First-principles data

Formula & Symmetry & Theory & Remark & Alloy formation enthalpy from the P42/mnm parent compounds CaAg$_{4}$P$_{2}$ and CaAu$_{4}$P$_{2}$ [meV/atom] \\
\hline
Ca2Ag7AuP4 & Pm & DFT-PBEsol & doubtful: the cell and its end members may not have kept one structure & -4.221 \\